Hf₃ZrN₄ (Imm2, no. 44) by MACE-MPA-0 (machine-learned potential) (remark: without LO-TO splitting) → highest phonon wavenumber at q = 0 (without LO–TO splitting) 594 cm-1
HfMoO₅ (Pmn2₁, no. 31) by PBEsol (remark: without LO-TO splitting) → highest phonon wavenumber at q = 0 (without LO–TO splitting) 946 cm-1
ScInN₂ (I4₁/amd, no. 141) by PET-MAD-S 1.6 (machine-learned potential) (remark: without LO-TO splitting) → highest phonon wavenumber at q = 0 (without LO–TO splitting) 507 cm-1
TiCoCu₂ (Pmmm, no. 47) by MACE-MPA-0 (machine-learned potential) (remark: without LO-TO splitting) → highest phonon wavenumber at q = 0 (without LO–TO splitting) 250 cm-1